Computed values

hydroxylated α-cristobalite SiO2(101) (single silanols, 4.9 OH/nm²), N atom (in C4H12NSi; bonded to H, C and Si; accepting an H bond from O, donating an H bond to O) of the adsorbed product of the step O-H* + SiH2(NHtBu)2 → O-SiH2(NHtBu)* + tBuNH2, coverage 0.61 per nm²
functional: PBEsol ΔSCF on r²SCAN+rVV10 geometries
remark: not checked against measurements; the product may have lower forms
core-level N 1s binding-energy shift (relative to N bonded to H, C and Si in gaseous SiH2(NHtBu)2): 0.49 eV